Computed values

Q: What does DFT (r2SCAN) give for the (001) surface of Ba4IrO7 (No. 2) (remark: on (001), C next to Ba, H to O)?
A: The activation barrier Ea for dissociating gaseous CH4 on the surface with the exchange-correlation functional employed is 0.43 eV, the dissociation barrier of adsorbed CH4 with the functional used in this calculation is 0.63 eV, the transition-state energy for CH4 dissociation with the trial's functional is 0.43 eV and the dissociative chemisorption energy of CH4 with neighbouring fragments, using the run's exchange-correlation functional is 0.28 eV.